DFT results

At the r2SCAN+rVV10 level, an interstitial Se atom ($\mathrm{Se_{i}}$) in AgCu$_{2}$SbTe$_{4}$ [I$\bar{4}$2m] shows a partial atomic volume of a single added Se atom of 25.0 Å3 and a Δμ$_{tot}$ of the cell upon incorporation of a single Se atom of 0.00 μB.
At the r2SCAN level, an interstitial Se atom ($\mathrm{Se_{i}}$) in Hf$_{2}$TiN$_{3}$ [I4/mmm] shows a partial atomic volume of a single added Se atom of 25.6 Å3 and a Δμ$_{tot}$ of the cell upon incorporation of a single Se atom of 0.00 μB.
At the r2SCAN level, an interstitial Se atom ($\mathrm{Se_{i}}$) in B1 InAs (remark: with one As atom pushed out of its site) shows a partial atomic volume of a single added Se atom of 41.8 Å3.
According to r2SCAN, an interstitial Se atom ($\mathrm{Se_{i}}$) in Sc$_{2}$O$_{3}$ [R$\bar{3}$c] has a partial atomic volume of a single added Se atom of 19.9 Å3 and a Δμ$_{tot}$ of the cell upon incorporation of a single Se atom of 0.00 μB.